Q: What does r2SCAN+rVV10 give for RbAgTe2 (I4/mmm)?
A: The volume is 32.8 Å^3/atom.

Task: estimate the the RPA on the volume (on PBEsol's orbitals) result for Li8Sb2O9 (C2/m).
Answer: RPA atomic volume 9.54 Å^3/atom